Simulation summary

crystal; symmetry; case; theory; energy of formation [eV/atom]
Sb4S3Se3; Pmn21; sheet, 1 layer; SevenNet-0+D3(BJ) (machine-learned potential); -0.22
CrAlO2Cl2; #25; two-dimensional (2D) nanosheet, 1 layer thick; rev-vdW-DF2; -2.12